Simulation summary

Formula	Space group	System	Theory	Remark	Result
hydroxylated m-ZrO₂(1̄11) at a bridging OH coverage of 4.5 nm⁻²	-	surface Zr atom (bonded to 7 O, and to F of the adsorbate; 1.6 Å below the adsorbate-free surface's top heavy atom) beside intact adsorbed WF6, coverage 0.75 per nm²	PBEsol ΔSCF on r2SCAN+rVV10 geometries	its lab check passed, but had no case like this; a bond of the surface opens; less sure for a transition metal in a compound	Zr 3d5/2 core-level shift with respect to the substrate line 0.43 eV
exchange reaction SnH₃Cl(g) + SiH₄(g) → SnH₄(g) + SiH₃Cl(g)	-	-	ωB97M-V//ωB97X-D3(BJ)	not checked against measurements	enthalpy of the singlet transition state relative to the separated reactants at 298 K 154.5 kJ/mol
the gas-phase dissociative ionization e⁻ + La(NMe2)2(OH) → La(NMe2)(OH)⁺ + NMe2 + 2 e⁻	-	-	ωB97M-V//ωB97X-D3(BJ)	not checked against measurements	0 K thermochemical threshold energy 8.03 eV
clean (101̄0) surface of wurtzite ZnO	-	surface O atom (bonded to 3 Zn, and to Sn of the adsorbate; 0.1 Å below the adsorbate-free surface's top heavy atom) beside the adsorbed product of the step Sn(NMe2)4 → Sn(NMe2)3* + NMe2*, coverage 0.75 per nm²	r2SCAN on r2SCAN+rVV10 geometries	the product may have lower forms	net Bader charge of the oxygen atom in the ground state -1.28 e; Bader charge of O with the core hole (hole charge included) -0.81 e
the reactant complex of the gas-phase ligand exchange HfH2I2 + BH3 → HfH3I + BH2I	-	singlet	ωB97X-D3(BJ)	-	length of the Hf–I bond that is cleaved in the reaction 2.66 angstrom; Hf-I Mayer bond order (bond broken by the reaction) 1.23; length of the B–H bond that is cleaved in the reaction 1.26 angstrom; B-H Mayer bond order (bond broken by the reaction) 0.65; distance between the Hf and H atoms that become bonded in the reaction 2.08 angstrom; Hf–H Mayer BO (bond made in the reaction) 0.31
amorphous ternary oxide containing indium and zinc in a mole ratio of 1 to 1	-	O atom (bonded to 1 In and 3 Zn; 3.87 Å from the defect) at an O vacancy (charge 0; the missing O was bonded to 1 In and 3 Zn; nearest metals In at 1.5 Å, Zn at 1.9 Å, Zn at 2.2 Å, Zn at 2.9 Å and Zn at 3.3 Å)	LAK on r2SCAN geometries	such values missed their lab check; a learned potential made the glass; the sign means little, as η is near 1	NQCC C_Q for ¹⁷O 2.83 MHz
bilayer of H-WSTe (S-W-Te from the bottom) on H-WSTe (Te-W-S from the bottom) in AbA BaB stacking	-	sites lettered from the bottom, anions in capitals	rev-vdW-DF2 with spin-orbit coupling	not checked against measurements	valence band maximum at the Γ point with respect to the top-surface vacuum level -3.851 eV; projected weight of the highest-energy valence band state on layer 1 from the bottom 50 %; projected weight of the highest-energy valence band state on layer 2 from the bottom 50 %; conduction band edge at a fraction 0.56 of the path from Γ to K with respect to the vacuum level above the slab -3.378 eV; layer-projected weight of the conduction band minimum (CBM) on layer 1 from the bottom 50 %; layer-projected weight of the conduction band minimum (CBM) on layer 2 from the bottom 50 %
amorphous Si₂N₂O surface bearing 1.7 NH₂ groups, 3.4 OH groups and 3.4 NH groups per square nanometer	-	etch step (*NH)2(*O)Si(OH) + HF(g) → (*NH)2SiF(OH) + *OH (HF breaking the Si-O back bond), at the Si that starts bonded to O at 1.62, O at 1.66, N at 1.70 and N at 1.73 Å, whose 1.66 Å bond breaks, 1.18 nm² cell	rev-vdW-DF2//r2SCAN+rVV10	not checked against measurements; one patch of a glass that a learned potential made; one site of one small amorphous model; the product has a lower form; the surface is metastable, as it has a lower form	reaction energy from separated reactants to product at the most favorable site found -0.73 eV
Mg at the Σ7 (0001) twist grain boundary in hcp Ru	-	one solute atom per 1.33 nm²	r2SCAN	this method missed its lab check	segregation energy at the most stable site, relative to a substitutional site in bulk Ru (negative = favorable segregation) -0.76 eV
β-Ga₂O₃	C2/m	In_Ga–Gaᵢ pair, charge +3, on the Ga site with 4 O at 1.84 to 1.87 Å and the Ga site with 6 O at 1.94 to 2.07 Å, atom: In with 6 O at 2.08 to 2.22 Å, part of the defect	HSE06 ΔSCF on r2SCAN geometries	such values missed their lab check, which had only other elements	In 3d core-level binding energy shift relative to substitutional In on the Ga site in charge state 0 1.19 eV
amorphous In-Ga oxide (In:Ga = 1:5)	-	O atom (neighbours Ga at 1.85 Å (which has 4 O), Ga at 1.90 Å (5 O), In at 2.10 Å (6 O); 2.37 Å from the defect) at an O vacancy (charge +2; the missing O was bonded to 1 In and 2 Ga; nearest metals In at 2.3 Å, Ga at 2.5 Å, Ga at 2.9 Å, Ga at 3.1 Å and Ga at 3.3 Å)	HSE06 ΔSCF on r2SCAN geometries	not checked against measurements; a learned potential made the glass; includes a lasting rearrangement of the glass; without the cell's charged background, about 0.2 eV higher per unit of positive charge	O 1s chemical shift in binding energy, referenced to the average of all O sites in the defect-free film -0.07 eV
IrO2	P42/mnm	rutile-type structure, in tension along [110], other stresses relaxed	r2SCAN	-	lateral strain in the [001] direction at 1% elongation -0.3 %; lateral strain in the [001] direction at 2.5% elongation -0.8 %; lateral strain in the [001] direction at 5% elongation -1.5 %; lateral strain in the [001] direction at 7.5% elongation -2.1 %; lateral strain in the [001] direction at 10% elongation -2.6 %; lateral strain in the [001] direction at 12.5% elongation -3.1 %
ZrSiO₄	I4₁/amd	point defect N_O, net spin 1 μB at charge +2 and 0 μB at charge +1, in a metastable form at charge +2	r2SCAN	one charge is never the lowest (negative U); the same atoms are lower as another defect; the spin is unsure; from an extrapolated curve; such values missed their lab check	reorganisation energy λ for q = +2, starting at the q = +1 equilibrium geometry 1.08 eV; Huang-Rhys parameter for charge state +2, from the relaxed geometry of charge state +1 21
Re	P6₃/mmc	migration of the F interstitial, in the fastest direction, along [001]	PBEsol + harmonic transition-state theory on rescaled r2SCAN geometries and vibrations	not checked against measurements; most of the impurity would be trapped at vacancies, so a measured diffusivity would be lower; reaching this path from the most stable site may cost more	log10 of the diffusion coefficient in m²/s at 100 °C -18.0; log10 of the diffusion coefficient in m²/s at 400 °C -12.8; log10 of the diffusion coefficient in m²/s at 800 °C -10.5; apparent activation energy of the diffusion coefficient at 400 °C 0.84 eV; base-10 logarithm of the Arrhenius prefactor for diffusion in m²/s at 400 °C -6.5
bixbyite Y₂O₃	-	Ca_Y–Zr_Y pair, charge -1, spin 1/2, on the Y site with 6 O at a mean 2.28 Å and the Y site with 6 O at a mean 2.28 Å, about C1 symmetry, nucleus: O with 1 Zr at 2.15 Å and 3 Y at 2.25 to 2.32 Å, 2.15 Å from the atom with the most spin	r2SCAN on HSE06 geometries	-	¹⁷O quadrupole coupling constant -1.37 MHz; local spin population from Voronoi analysis 0.076 electrons
H-Ge(110) surface with each top Ge atom singly terminated	-	etch step (*Ge)(*GeH)Ge(OH)2 + H2O(g) + H2O(g) → (*Ge)Ge(OH)3 + *GeH2 + H2O(g) (H2O breaking the Ge-Ge chain bond, with a second H2O as the proton's relay; once the site has reacted with 1 H2O), 1.36 nm² cell	r2SCAN+rVV10	the saddle covers only a later part of the step	ΔE_ZPE, adsorbed reactant to TS -0.12 eV; ZPE correction to the transition-state energy relative to the separated reactants 0.07 eV
ferroelectric o-phase (Pca21) HfO₂ (001) layer between two grounded Cu (111) contacts	-	8 cation planes thick, fcc Cu strained to fit the film, abrupt single-domain model, polarization counted from cubic fluorite	PBEsol on r2SCAN+rVV10 geometries	not checked against measurements; the electrode is strained by up to 5.3%	E_⊥ in the film (normal to the film plane, negative if opposing P) 3.3 MV/cm
magnesium substituting for gallium near the interface of amorphous HfO₂ on amorphous InGa₃Zn₂O₈	-	0.5 Å into the amorphous InGa3Zn2O8 from interface 2, at a site bonded to 4 O	HSE06	one site in one model; involves a charge at which the stack's own anions bond to each other; this method missed its lab check	U_eff (q = 0) -0.83 eV
ordered Hf₀.₅Zr₀.₅O₂	Pc	point defect W_Hf, polar orthorhombic phase, Hf and Zr in alternate (001) planes, charge +1, spin 1/2, about C1 symmetry, nucleus: O with 1 W at 1.93 Å, 1 Hf at 2.23 Å and 1 Zr at 2.24 Å, 1.93 Å from the atom with the most spin	DD-PBE0 on HSE06 geometries	-	isotropic ¹⁷O hyperfine constant A_iso 0.05 MHz; anisotropic part b of the ¹⁷O hyperfine interaction (A∥ = a_iso + 2b) -9.40 MHz; ¹⁷O quadrupole coupling constant 4.01 MHz; local spin population from Voronoi analysis 0.061 electrons
SiO₂(101) (α-cristobalite) with a surface hydroxyl density of 4.9 nm⁻² in the form of single silanols	-	etch step (*NH)(*O)2SiF + H2O(g) → (*O)2SiF(OH)···*NH2 (H2O adding across the Si-N back bond; NH in place of one of the site's O neighbours), 1.63 nm² cell	transition-state theory on ωB97M-V//r2SCAN+rVV10	r2SCAN+rVV10 missed its lab check on barriers	log10 of the gas-surface reaction rate per open site in s⁻¹ at 1 Torr and 25 °C, gas phase as the initial state -14.9; log10 of the gas-surface reaction rate per open site in s⁻¹ at 1 Torr and 250 °C, gas phase as the initial state -7.8; log10 of the gas-surface reaction rate per open site in s⁻¹ at 1 Torr and 600 °C, gas phase as the initial state -3.9; log10 of the surface reaction rate constant in s⁻¹ at 25 °C, from the adsorbed state -13.8; log10 of the surface reaction rate constant in s⁻¹ at 250 °C, from the adsorbed state -2.8; log10 of the surface reaction rate constant in s⁻¹ at 600 °C, from the adsorbed state 3.0
wurtzite AlN	-	Hf_Al–Hf_Al pair, in its lowest form at each charge	r2SCAN	not checked against measurements	lowest diagonal component of the elastic dipole tensor in its principal axes, for charge state -1 and a Fermi level at the valence band edge (positive if it swells the crystal) 14.4 eV; elastic dipole P_mid (intermediate eigenvalue, positive for outward expansion of the crystal), charge -1, E_F = VBM 32.2 eV; maximum principal elastic dipole, charge -1, E_F − E_VBM = 0 (positive for expansion) 35.5 eV
amorphous ZrF4	-	ligand transfer F* + Si(CH3)4 → CH3* + SiF(CH3)3, which hands CH3 to a top Zr atom (originally bonded to 6 F), 1.39 nm² cell	RPBE//r2SCAN+rVV10	not checked against measurements; one site of one small amorphous model	adsorption energy of the reactant in the initial state, negative when bound 0.34 eV; overall reaction energy, separated reactants to separated products 0.86 eV; reaction energy to the adsorbed products, referenced to the separated reactants, excluding desorption 0.93 eV; desorption energy of the product molecule -0.06 eV
amorphous ternary oxide containing gallium and zinc in a mole ratio of 1 to 1	-	Ga atom (bonded to 4 O; 1.99 Å from the defect) at an O vacancy (charge +2; the missing O was bonded to 2 Ga and 1 Zn; nearest metals Ga at 2.0 Å, Ga at 2.1 Å, Zn at 2.1 Å, Ga at 2.2 Å and Ga at 3.2 Å)	r2SCAN	such values missed their lab check; a learned potential made the glass; includes a lasting rearrangement of the glass	gallium-71 quadrupolar coupling C_Q 40.0 MHz; asymmetry η_Q of the quadrupole coupling tensor 0.67
Cl diffusion along the coherent interface of Rh(111) with Ru(0001)	-	matched at 1:1 surface cells, rotated by 0°, Ru strained by -0.6% and -0.6%	r2SCAN	this method missed its lab check; an idealized interface	migration energy of the Cl–vacancy pair on Rh sites along [1̄01] 2.25 eV; migration energy of the Cl–vacancy pair on Rh sites along [12̄1] 2.25 eV; chlorine interstitial or interstitialcy migration barrier in the [1̄01] direction 1.27 eV; chlorine interstitial or interstitialcy migration barrier in the [12̄1] direction 1.27 eV
reaction AlI₂* + CuI* → AlI₃* + Cu* on Al/Cu-terminated η2-CuAl(001) (axes b < c < a)	-	-	optB88-vdW//rev-vdW-DF2	the same calculation in rev-vdW-DF2 missed its lab check; a lower path, on which other bonds change too, may exist	reaction barrier referenced to the separately adsorbed reactants 0.79 eV
TiSi	Pnma	point defect Bi_Si	r2SCAN	not checked against measurements	solution energy of Bi relative to bulk Bi and bulk Si 3.44 eV
Mo2N	I41/amd	interstitial Re	r2SCAN	not checked against measurements; the host's order may not be its lowest; the perfect host can distort, which makes this less sure; the ideal crystal is unstable in this method; a lower, disordered structure isn't counted	heat of solution of Re from bulk rhenium 6.58 eV
reactant complex of the gas-phase reaction MoO2(acac)2 + cyclo[NHSiH2NHSiH2] → MoO2(NHSiH2NHSiH2OC(CH3)(CHC(O)(CH3)))(acac)	-	singlet; second reactant: a molecular model of a silazane ring of two Si; surface modeled: silicon nitride; acac: acetylacetonate	PBE0-D3(BJ)//ωB97X-D3(BJ)	not checked against measurements; a structure keeps a stray imaginary mode	ΔH(298 K) relative to separated reactants -34.8 kJ/mol
an extra Ag atom in organosilicate glass (SiCOH) with two methyl groups to three Si	-	charge -1, Fermi level at mid-gap, mean over cells' lowest sites	PBEsol on r2SCAN geometries	not checked against measurements; the glass is a bond-switching model	insertion energy relative to bulk Ag 3.97 eV; solution energy referenced to the isolated Ag atom 0.88 eV
Si₃H₈* → SiH₃SiHSiH₃* + H* on Br-precovered, Si-terminated Mo₃Si(110) (7.4 Br/nm²)	-	1.35 nm² cell	optB88-vdW//rev-vdW-DF2	the same calculation in rev-vdW-DF2 missed its lab check on clean surfaces' barriers; the saddle has no imaginary mode on a rigid slab	TS energy vs. gas-phase reactant 0.74 eV
rhombohedral Bi₂Te₃	-	point defect Cd_Bi, with the pure elements as reservoirs	r2SCAN+rVV10 with HSE06 band edges	not checked against measurements	formation energy with the Fermi level at midgap -0.09 eV; defect charge state q (E_F at midgap) -1 e
amorphous ternary oxide containing indium and gallium in a mole ratio of 1 to 2	-	O atom (bonded to 2 In and 1 Ga; 3.69 Å from the defect) at an O vacancy holding one H (charge -1; as H on metal; the missing O was bonded to 1 In and 3 Ga; nearest metals Ga at 1.4 Å, Ga at 2.0 Å, Ga at 2.3 Å, In at 3.1 Å and Ga at 3.3 Å)	LAK on r2SCAN geometries	such values missed their lab check; a learned potential made the glass; metals trap two of the electrons, and in HSE06 such forms are almost never as stable as charge +1	NQCC C_Q for ¹⁷O 4.77 MHz